Simulation summary

crystal & symmetry & functional & ΔEf [eV/atom] \\
\hline
Ta₁₂IrRh₃ & Fm3̄, no. 202 & DFT (r2SCAN) & -0.4 \\
IrAgCu2Al4 & P3m1 & DFT (r2SCAN) & -0.4 \\
Sc4SiTe3 & Pm-3m & DFT (PBEsol) & -1.0 \\
Ba₆Mo₃O₁₄ & P3, no. 143 & DFT (r2SCAN) & -2.7 \\